Computed values

formula; space group; case; functional; remark; isotropic ¹¹B hyperfine coupling a [MHz]; axial ¹¹B hyperfine coupling b (A∥ = a + 2b) [MHz]; quadrupole coupling eQVzz/h of ¹¹B [MHz]; net spin on the atom (in its Voronoi cell) [electrons]
BN; F-43m; N monovacancy neighboring S on the N site (V_N–S_N), charge +1, spin 1/2, about Cs symmetry, nucleus: B with 2 N at 1.55 Å, 1 S at 1.87 Å and 1 B at 2.00 Å, 2.66 Å from the atom with the most spin; PBEsol on HSE06 geometries; a lower, rearranged state exists; 129; 10.5; 1.40; 0.134